Calculated properties

Task: estimate the transition-state theory on r2SCAN+rVV10 result for the reaction toluidine → C7H8N* + H* (by N-H scission; toluidine = p-toluidine) on clean (0001) facet of Ru (1.01 nm² cell, gas at 10 Pa) (remark: this method missed its lab check on sticking probabilities; with estimated vibrations).
Answer: log10 of the prefactor of the reaction from the adsorbed state in s⁻¹ (250 °C) 13.3 and log10 of the rate constant of the reaction from the adsorbed state in s⁻¹ (250 °C) 5.8

Q: What does transition-state theory on r2SCAN+rVV10 give for the reaction Ru(EtCp)2 → Ru(EtCp)* + EtCp* (Ru(EtCp)2 = bis(ethylcyclopentadienyl)ruthenium) at a full inhibitor layer of bis(dimethylamino)dimethylsilane (bound by SiMe2(NMe2)2 → SiC4H12N* + C2H6N*; 1.3 per nm²) on clean (110) facet of W (1.48 nm² cell, gas at 10 Pa) (remark: not checked against measurements; from a constrained structure, not a true saddle; the inhibitors move aside, over an unknown barrier; with estimated vibrations)?
A: The log10 of the prefactor of the reaction from the adsorbed state in s⁻¹ (250 °C) is 12.6 and the log10 of the rate constant of the reaction from the adsorbed state in s⁻¹ (250 °C) is -9.9.

Task: estimate the transition-state theory on r2SCAN+rVV10 result for the reaction RuCpEt(CO)2 → Ru(C5H5)Et(CO)* + CO (RuCpEt(CO)2 = dicarbonyl(cyclopentadienyl)(ethyl)ruthenium) on amorphous SiO2 with 4.1 OH/nm² (1.45 nm² cell, gas at 10 Pa) (remark: this method missed its lab check on sticking probabilities; one patch of a glass that a learned potential made; the slab has a lower form; with estimated vibrations).
Answer: log10 of the prefactor of the reaction from the adsorbed state in s⁻¹ (250 °C) 14.4 and log10 of the rate constant of the reaction from the adsorbed state in s⁻¹ (250 °C) -8.2

Task: estimate the transition-state theory on r2SCAN+rVV10 result for the reaction Ru(EtCp)2 → Ru(EtCp)* + EtCp* (Ru(EtCp)2 = bis(ethylcyclopentadienyl)ruthenium) at a full inhibitor layer of pyrrole (bound by pyrrole → C4H4N* + ½ H2; 4.0 per nm²) on clean (111) facet of Cu (1.48 nm² cell, gas at 10 Pa) (remark: not checked against measurements; from a constrained structure, not a true saddle; the inhibitors move aside, over an unknown barrier; with estimated vibrations).
Answer: log10 of the prefactor of the reaction from the adsorbed state in s⁻¹ (250 °C) 13.9 and log10 of the rate constant of the reaction from the adsorbed state in s⁻¹ (250 °C) -27.1

Task: estimate the transition-state theory on r2SCAN+rVV10 result for the reaction [C5H7O2]* + MoCp2H2 → H* + [C5H7O2]MoH(C5H5)2 (MoCp2H2 = bis(cyclopentadienyl)dihydridomolybdenum) at a full inhibitor layer of acetylacetone (enol) (bound by Hacac + OH* → C5H7O2* + H2O; 3.6 per nm²) on amorphous Al2O3 with 7.2 OH/nm² (1.11 nm² cell, gas at 10 Pa) (remark: not checked against measurements; from a constrained structure, not a true saddle; one patch of a glass that a learned potential made; the slab has a lower form; with estimated vibrations).
Answer: log10 of the prefactor of the reaction from the adsorbed state in s⁻¹ (250 °C) 12.3 and log10 of the rate constant of the reaction from the adsorbed state in s⁻¹ (250 °C) -71.6

Task: estimate the transition-state theory on r2SCAN+rVV10 result for the reaction BuSH → C4H9S* + H* (by C-H scission; BuSH = butanethiol) on bare Mo(110) (1.12 nm² cell, gas at 10 Pa) (remark: this method missed its lab check on sticking probabilities; with estimated vibrations).
Answer: log10 of the prefactor of the reaction from the adsorbed state in s⁻¹ (250 °C) 12.3 and log10 of the rate constant of the reaction from the adsorbed state in s⁻¹ (250 °C) 6.8

Task: estimate the transition-state theory on r2SCAN+rVV10 result for the reaction RuCp2 → C10H9Ru* + H* (by C-H scission; RuCp2 = bis(cyclopentadienyl)ruthenium) on O-terminated TiN(111) with 1 ML O on the sites of the next N layer and H on 1/3 of the O atoms (0.93 nm² cell, gas at 10 Pa) (remark: this method missed its lab check on sticking probabilities; a structure isn't fully relaxed; with estimated vibrations).
Answer: log10 of the prefactor of the reaction from the adsorbed state in s⁻¹ (250 °C) 13.0 and log10 of the rate constant of the reaction from the adsorbed state in s⁻¹ (250 °C) -21.6

Task: estimate the transition-state theory on r2SCAN+rVV10 result for the reaction [C2F3O2]* + HfCl4 → Cl* + [C2F3O2]HfCl3 at a full inhibitor layer of CF3COOH (bound by CF3COOH + NH2* → C2O2F3* + NH3; 3.4 per nm²), less one molecule per cell, on amorphous Si3N4 surface with 4.3 NH2 nm⁻² and 4.3 NH nm⁻² (1.16 nm² cell, gas at 10 Pa) (remark: not checked against measurements; its edge-sharing tetrahedra may be unusually reactive; one patch of a glass that a learned potential made; the slab has a lower form; with estimated vibrations).
Answer: log10 of the prefactor of the reaction from the adsorbed state in s⁻¹ (250 °C) 13.1 and log10 of the rate constant of the reaction from the adsorbed state in s⁻¹ (250 °C) -6.6

Task: estimate the transition-state theory on r2SCAN+rVV10 result for the reaction [C4H9O3P]H* + MoCl5 → [C4H9O3P]MoCl4* + HCl at a full inhibitor layer of butylphosphonic acid (bound by BuPO3H2 + OH* → PC4H10O3* + H2O; 5.6 per nm²), less one molecule per cell, on Cu2O(100) with 5.6 bridging OH per nm² (a model of copper's native oxide) (1.43 nm² cell, gas at 10 Pa) (remark: not checked against measurements; from a constrained structure, not a true saddle; its electronic state is in doubt; the adsorbed precursor is ionized, so this holds only at about one per cell; the reference layer relaxed to a lower form; the true top may be higher; with estimated vibrations).
Answer: log10 of the prefactor of the reaction from the adsorbed state in s⁻¹ (400 °C) 11.6 and log10 of the rate constant of the reaction from the adsorbed state in s⁻¹ (400 °C) -2.1

Task: estimate the transition-state theory on r2SCAN+rVV10 result for the reaction Si-H* + SiMe3(NMe2) → Si-NMe2* + SiHMe3 (SiMe3(NMe2) = (dimethylamino)trimethylsilane) on Si(110) at 1 ML H coverage (one H on every top-layer Si) (1.25 nm² cell, gas at 10 Pa) (remark: this method missed its lab check on sticking probabilities; with estimated vibrations).
Answer: log10 of the prefactor of the reaction from the adsorbed state in s⁻¹ (250 °C) 10.1 and log10 of the rate constant of the reaction from the adsorbed state in s⁻¹ (250 °C) -12.8

Q: What does transition-state theory on r2SCAN+rVV10 give for the reaction [C6H5N]H* + HfCl4 → [C6H5N]HfCl3* + HCl at a full inhibitor layer of aniline (bound by aniline + OH* → C6H6N* + H2O; 3.6 per nm²) on wz-CoO(0001) with 5.7 bridging OH nm⁻², as a model of the native oxide on cobalt (1.40 nm² cell, gas at 10 Pa) (remark: not checked against measurements; from a constrained structure, not a true saddle; the products lie above the transition state; with estimated vibrations)?
A: The log10 of the prefactor of the reaction from the adsorbed state in s⁻¹ (250 °C) is 13.1 and the log10 of the rate constant of the reaction from the adsorbed state in s⁻¹ (250 °C) is -20.8.

Task: estimate the transition-state theory on r2SCAN+rVV10 result for the reaction HfCp(NMe2)3 → HfCp(NMe2)3* (between the inhibitors; HfCp(NMe2)3 = (cyclopentadienyl)tris(dimethylamido)hafnium) at a full inhibitor layer of 1,3-dimethylimidazol-2-ylidene (bound by IMe + H* → C5H9N2*; 0.8 per nm²) on amorphous HfO2 with 6.7 OH/nm² (1.19 nm² cell, gas at 10 Pa) (remark: not checked against measurements; from a constrained structure, not a true saddle; one patch of a glass that a learned potential made; the top may be a constrained point on the way into the layer; with estimated vibrations).
Answer: log10 of the prefactor of the reaction from the adsorbed state in s⁻¹ (250 °C) 13.1 and log10 of the rate constant of the reaction from the adsorbed state in s⁻¹ (250 °C) 9.1

Q: What does transition-state theory on r2SCAN+rVV10 give for the reaction O-H* + Ru(cymene)(chd) → O-Ru(chd)(cymene·H)* (Ru(cymene)(chd) = (1,3-cyclohexadiene)(p-cymene)ruthenium) on amorphous TiO2 with 4.1 OH/nm² (1.46 nm² cell, gas at 10 Pa) (remark: this method missed its lab check on sticking probabilities; a lower path may exist; one patch of a glass that a learned potential made; with estimated vibrations)?
A: The log10 of the prefactor of the reaction from the adsorbed state in s⁻¹ (250 °C) is 11.7 and the log10 of the rate constant of the reaction from the adsorbed state in s⁻¹ (250 °C) is -2.2.

Task: estimate the transition-state theory on r2SCAN+rVV10 result for the reaction [C6H5N]H* + CoCp2 → [C6H5N]Co(C5H5)* + CpH (CoCp2 = bis(cyclopentadienyl)cobalt) at a full inhibitor layer of aniline (bound by aniline → C6H6N* + ½ H2; 2.0 per nm²) on bare Co(0001) (1.47 nm² cell, gas at 10 Pa) (remark: not checked against measurements; a spectator ligand has slipped on or left its metal; with estimated vibrations).
Answer: log10 of the prefactor of the reaction from the adsorbed state in s⁻¹ (250 °C) 11.2 and log10 of the rate constant of the reaction from the adsorbed state in s⁻¹ (250 °C) -4.1

Q: What does transition-state theory on r2SCAN+rVV10 give for the reaction O-H* + HfCpCl3 → O-HfCl3* + CpH (HfCpCl3 = trichloro(cyclopentadienyl)hafnium) on amorphous MoO3 with 4.1 × 10¹⁴ OH/cm² (model of Mo native oxide) (1.46 nm² cell, gas at 10 Pa) (remark: this method missed its lab check on sticking probabilities; one patch of a glass that a learned potential made; with estimated vibrations)?
A: The log10 of the prefactor of the reaction from the adsorbed state in s⁻¹ (250 °C) is 12.4 and the log10 of the rate constant of the reaction from the adsorbed state in s⁻¹ (250 °C) is -1.2.

Task: estimate the transition-state theory on r2SCAN+rVV10 result for the reaction RuCpEt(CO)2 → Ru(C5H5)Et(CO)* + CO (RuCpEt(CO)2 = dicarbonyl(cyclopentadienyl)(ethyl)ruthenium) on amorphous Ta2O5 with 4.7 OH/nm² (1.27 nm² cell, gas at 10 Pa) (remark: this method missed its lab check on sticking probabilities; one patch of a glass that a learned potential made; the saddle may be that of another motion; the slab has a lower form; with estimated vibrations).
Answer: log10 of the prefactor of the reaction from the adsorbed state in s⁻¹ (250 °C) 12.5 and log10 of the rate constant of the reaction from the adsorbed state in s⁻¹ (250 °C) -7.5